monoclinic ZrO2 (P2_1/c, No. 14), oxygen self-interstitial adjacent to hydrogen in an interstitial position, charge 0, spin 1/2, about C1 symmetry, nucleus: Zr with 7 O at 2.04 to 2.30 Å, 2.22 Å from the atom with the most spin by HSE06 (remark: this charge is never the stable one; the isotropic part is numerically unsure by about 3 MHz; the isotropic part lacks core polarization) → ⁹¹Zr principal hyperfine coupling constant of smallest magnitude 7.03 MHz, A(⁹¹Zr) principal value (middle in magnitude) 7.51 MHz, A(⁹¹Zr) principal value (largest in magnitude) 8.77 MHz